Computed values

Crystal; Space group; Functional; Colour CIELAB (L*); Colour CIELAB (a*); Colour CIELAB (b*); Colour CIELAB (C*)
La2Pd5Si; I4mm; r2SCAN meta-GGA; 74; 3; 6; 6
LaIrCuAl5; Imm2; r2SCAN meta-GGA; 81; -1; 1; 2
Zr5Ga3S; P63/mcm; r2SCAN meta-GGA; 76; 1; 4; 4
Hf4GaPN2; P-6m2; r2SCAN meta-GGA; 77; 1; -1; 2
CaSc2Se3; Immm; r2SCAN meta-GGA; 38; 27; -5; 28
Ba2MgRh2; Immm; r2SCAN meta-GGA; 74; 5; -2; 5
PtIn5; I4/mcm; r2SCAN meta-GGA; 89; 0.00; 2; 2
CsCl-type cerium monotelluride; -; r²SCAN+rVV10; 60; -3; -5; 6
DyRhGe; Pnma; r2SCAN meta-GGA; 73; -2; 3; 3
Ti2Sn; P63/mmc; r2SCAN meta-GGA; 77; -1; 6; 6
Hf3Zr3CuSb2; P-62m; r2SCAN meta-GGA; 77; -2; 5; 5
CaLa3Ir8; R3m; r2SCAN meta-GGA; 86; 1; 9; 9
Ba2RhCuSb2; P-6m2; r²SCAN+rVV10; 68; -2; 4; 5
Ni2RuInB; P4/mmm; r2SCAN meta-GGA; 78; 0.00; 9; 9
LaYRuCu; F-43m; r2SCAN meta-GGA; 78; 0.00; 6; 6
Hf10Sn7; P-31m; r2SCAN meta-GGA; 74; 2; 1; 3
V2Mo3Ru; I41/amd; r2SCAN meta-GGA; 83; -1; 0.00; 1
Ca3Mg2Ag6; Im-3m; r2SCAN meta-GGA; 89; 2; 3; 4
Pd6Ge2Sb; P-62m; r2SCAN meta-GGA; 81; -2; 5; 5
La2PdPtZn4; Amm2; r2SCAN meta-GGA; 80; -1; 3; 3
Y2Ni3AuSi4; P-4m2; r2SCAN meta-GGA; 73; 2; 0.00; 2
BaSrIrGe; R3m; r²SCAN+rVV10; 72; -3; -1; 3
SrIrGa3; I4mm; r2SCAN meta-GGA; 85; -1; 13; 13
La2PtSe; P63/mmc; r²SCAN+rVV10; 55; 9; -4; 10